{"compound": "cubic ScPdSb(110) on cubic Ba2MgWO6(110)", "method": "r2SCAN+rVV10", "work of separation (WoS) [J/m²]": 1.14, "minimum distance across the interface d_min [Å]": 1.96, "interface dipole Δ [eV]": 1.06}
{"compound": "Fm-3m TaN(100) on F-43m BN(110)", "method": "r2SCAN+rVV10", "remark": "this method failed a lab check: work of separation", "work of separation (WoS) [J/m²]": 1.74}
{"compound": "C2/m TaSb2(20-1) on Fm-3m KCl(100)", "method": "r2SCAN+rVV10", "minimum distance across the interface d_min [Å]": 3.59, "interface dipole Δ [eV]": 0.446}
{"compound": "tetragonal ThOS(001) on cubic Ge(100)", "method": "r2SCAN+rVV10", "work of separation (WoS) [J/m²]": 0.997, "minimum distance across the interface d_min [Å]": 2.50, "interface dipole Δ [eV]": -0.0777}
{"compound": "Bi2Te3/SnSe2 vdW heterojunction", "method": "r2SCAN+rVV10 with HSE06 band edges", "remark": "this method failed a lab check: barrier for holes", "ΔE_v (SnSe2 relative to Bi2Te3) [eV]": -0.771}
{"compound": "P4mm PbTiO3(210) on F-43m AlSb(110)", "method": "r2SCAN+rVV10 with HSE06 band edges", "ΔE_v (PbTiO3 relative to AlSb) [eV]": -2.21, "ΔE_c (PbTiO3 relative to AlSb) [eV]": -0.904}
{"compound": "CdSe1−xTex (x = 0.8125)–CdTe heterointerface, pseudomorphic on CdTe(110)", "method": "HSE06+SOC", "ΔE_c (CdTe relative to CdSe0.1875Te0.8125) [eV]": 0.237, "ΔE_v (CdSe0.1875Te0.8125 relative to CdTe) [eV]": -0.0626, "theoretical band gap E_g of CdSe0.1875Te0.8125 [eV]": 1.09, "theoretical band gap E_g of CdTe [eV]": 1.27}
{"compound": "MAX-phase Ti2AlN(0001) on trigonal CaMg2As2(10-11), fit 2", "method": "r2SCAN+rVV10 with HSE06 band edges", "remark": "this method failed a lab check: a barrier's change between two metals on one substrate", "electron injection barrier [eV]": 0.248, "hole injection barrier [eV]": 1.59}